monoclinic HfO2 [P21/c], Si on Hf's site next to interstitial H, net spin 0 μB at charge +1 and 1 μB at charge 0; r²SCAN (remark: one charge is never the lowest (negative U); one vibration describes it poorly; from an extrapolated curve; such values missed their lab check); Huang–Rhys S of the final charge state 0 after a vertical transition at the geometry of charge state +1 63
substitutional H at a lattice site 4.0 Å below the stepped Mo(321) surface, H in a side position in the vacancy, including vacancy formation; RPBE on rescaled rev-vdW-DF2 geometries (remark: the same calculation in rev-vdW-DF2 missed its lab check on pure metals); energy to substitute H for Mo, with H from ½ H2(g) and Mo returned to Mo(s) 2.53 eV
wurtzite aluminum nitride [P63mc], complex of a titanium-on-aluminum substitution and a beryllium-on-aluminum substitution (Ti_Al–Be_Al), charge 0, atom: Ti with 4 N at 1.88 to 1.97 Å, part of the defect; HSE06 ΔSCF on r2SCAN geometries (remark: such values missed their lab check, which had only other elements); Ti 2p XPS chemical shift vs. Ti on the Al site (q = +1) -0.65 eV
amorphous In-Zn oxide (In:Zn = 1:3), H atom (neighbours In at 1.73 Å (which has 5 O), Zn at 1.73 Å (3 O); nearest O at 2.23 and 2.53 Å) at an O vacancy with one H 3.4 Å away (charge -1; as H on metal; the missing O was bonded to 3 In and 1 Zn; the metals nearest to the vacant site are In at 1.7 Å, Zn at 2.0 Å, Zn at 2.2 Å, Zn at 2.7 Å and Zn at 3.0 Å); r²SCAN (remark: such values missed their lab check, which had only other elements; a learned potential made the glass; it may ionize in a larger cell; metals trap two of the electrons, and in HSE06 such forms are almost never as stable as charge +1); C_Q(²H) 0.082 MHz; electric field gradient asymmetry parameter 0.19
Au [Fm-3m], free-standing 1.19 nm thick (111) film, 5 atomic layers, with 6.8 N atoms/nm² adsorbed in an ordered layer on the top face, 300 K, current along [10-1]; r²SCAN (remark: not checked against measurements; the adsorbed layer is unstable against desorbing as molecules); ballistic Landauer conductance per width 8.08 G₀/nm; Sharvin conductance per unit cross section GSh/A 0.525 ×10¹⁵ S/m²; ballistic conductance per unit area normalised by its bulk value 0.582; σ/σ_bulk in the constant relaxation time approximation with τ = τ_bulk 0.386; fraction of the adsorbate-free film's ballistic conductance along the same lattice direction 0.562
cubic ordered Mg0.25Zn0.75Se [P-43m], phosphorus-on-zinc substitution (P_Zn), ordered alloy; r2SCAN with HSE06 band edges (remark: an unsure finite-size correction; a charge may not be stable; the host's gap may be too narrow); triple donor level (+2/+3) above Ev 0.31 eV; triple donor level (+2/+3) below Ec 2.33 eV
bare W(100), one impact of a neutral 25 eV He atom, incident along the normal, on a line that passes 1.45 Å from W at the top and 1.35 Å from W 1.5 Å below the top, slab at 0 K, at the moment of the greatest force on the projectile; r2SCAN+rVV10 on r2SCAN geometries (remark: not checked against measurements; one trajectory, not a mean); potential energy with respect to the substrate at rest and the projectile at infinite separation 19.30 eV
corundum (alumina), interstitial platinum atom (Pt_i), charge +4, atom: Pt with 6 O at 1.98 Å and 2 Al at 2.37 Å, part of the defect; PBEsol ΔSCF on r2SCAN geometries (remark: such values missed their lab check, which had only other elements; metastable, as the same atoms form a lower defect); Pt 4f XPS chemical shift vs. Pt on the Al site (q = +1) 2.10 eV
cubic cobalt disilicide [Fm-3m], (111) cleavage through a layer of substitutional O on Si sites, CaF2-type structure, O areal density 2.05 nm⁻² or 1 per 4 in-plane primitive cells, neutral supercell, cut between layers spaced 1.53 Å, Si outermost on both faces; r²SCAN (remark: r2SCAN probably overstates the clean faces' magnetism); rigid-body separation energy E_sep at a crack opening of 0.25 Å 0.334 J m⁻²; rigid-body separation energy E_sep at a crack opening of 0.45 Å 0.823 J m⁻²; rigid-body separation energy E_sep at a crack opening of 0.65 Å 1.314 J m⁻²; rigid-body separation energy E_sep at a crack opening of 0.9 Å 1.810 J m⁻²; rigid-body separation energy E_sep at a crack opening of 1.4 Å 2.404 J m⁻²; rigid-body separation energy E_sep at a crack opening of 2.2 Å 2.772 J m⁻²
H2_ad on the Al3Sc(111) facet terminated by both Al and Sc and already bearing CH3 at a surface density of 8.6 nm⁻², periodic surface cell of 1.16 square nanometres; rev-vdW-DF2 (remark: this method missed its lab check on clean surfaces); binding energy to the surface (negative if bound) -0.07 eV
ZrSiO4 in non-crystalline form, one triplet O2 molecule, at one cell's bottleneck, in a ring of 1 Zr, 5 Si and 6 O atoms, centred 1.55 Å from the nearest atom of the undisturbed glass, closest contact O to Zr 2.33 Å, at the transition state; r2SCAN+rVV10 (remark: a learned potential made the glass; the search can miss sites where the gas takes an electron or reacts; a lower path may be missing); Bader charge q_mol of the molecule -0.14 e; fraction of the gas-phase spin moment remaining localized on the molecule 0.92; bond distance within the molecule 1.242 Å; largest shift in position of a host atom 0.87 Å; ΔE_strain of the amorphous host 0.97 eV
wurtzite beryllium oxide, interstitial hydrogen atom (H_i), μ_tot(q = +1) = 0 μB, μ_tot(q = 0) = 1 μB, q = +1 in a metastable atomic configuration; HSE06 (remark: one charge is never the lowest (negative U); such values missed their lab check); Franck–Condon relaxation energy in charge state +1 after a vertical transition from charge state 0 3.97 eV
β-ZrF4(100) with one added ZrF4 unit, reaction Zr(OCH3)* + F* + CH3OH(g) → Zr(OCH3)2* + HF(g) at the added Zr atom (originally bonded to 6 F), 1.54 nm² cell; ωB97M-V//r2SCAN+rVV10 (remark: not checked against measurements; a state may be metastable); reaction energy of the ligand's uptake 0.11 eV
amorphous oxide of Ga and Zn in the atomic ratio 1:1, Zn atom (bonded to 3 O; to 4 O without the defect; 3.84 Å from the defect) at an O vacancy holding two H (charge 0; as two H on metals; the missing O was bonded to 2 Ga and 1 Zn; nearest metals Ga at 1.7 Å, Ga at 2.9 Å, Ga at 3.1 Å, Zn at 3.6 Å and Ga at 3.7 Å); HSE06 on r2SCAN geometries (remark: such values missed their lab check; a learned potential made the glass; includes a lasting rearrangement of the glass); ⁶⁷Zn NQCC (C_Q) 47.6 MHz
the gas-phase oxidative addition RhH(CO)3 + PH3 → RhH2(PH2)(CO)3; PBE0-D3(BJ)//ωB97X-D3(BJ) (remark: the same calculation in ωB97M-V missed its lab check on activation energies); Δ‡H at 298 K (singlet PES, referenced to separated reactants) -2.3 kJ/mol
reaction Al(C2H5)2(CH3O)* → Al(C2H5)(CH3O)* + C2H5* on Al-terminated D0₂₃-ZrAl3(110); optB88-vdW//rev-vdW-DF2 (remark: this method puts whole depositions too far uphill); ΔE of reaction with adsorbates at infinite separation -0.17 eV